DFT results

AgCu2PS4 (Pmn21), Pt substituting for Cu, 1 in 8 / r²SCAN / calculated largest energy gap near the Fermi level 0.972 eV / calculated E_LUMO − E_HOMO 0.254 eV
orthorhombic Cs₂NiPt₂Se₄ (Fmmm, #69), Cuᵢ[0] center, periodic cell with 36 atoms / HSE06 / calculated largest energy gap near the Fermi level 1.419 eV / calculated E_LUMO − E_HOMO 0.000 eV
2H-SiC (P63mc), Rh substituting for Si, 1 in 36 / r²SCAN+D3(BJ)-ATM (remark: doubtful) / calculated largest energy gap near the Fermi level 1.059 eV; vs observed: undoped SiC (2H, P63mc): band gap 3.2 eV
hexagonal Gd₂O₃ (P3̄m1, #164), Bi_Gd center, 1/12 substitution / RS-DDH / calculated largest energy gap near the Fermi level 4.991 eV / calculated E_LUMO − E_HOMO 4.991 eV / total spin magnetic moment of the cell 77 μ_B / maximum site-projected spin moment 6.920 μ_B; vs observed: undoped Gd2O3 (Ia-3): band gap 5.3 eV (approximate)